Calculated properties

According to r2SCAN meta-GGA, Ni substituting for Al at the Σ9 (221)[1-10] symmetric tilt grain boundary in CsCl-type RuAl (1.25 solute atoms per nm²) (remark: not checked against measurements) has an E_seg (best site, relative to the matching site in bulk RuAl, negative if bound) of -0.20 eV.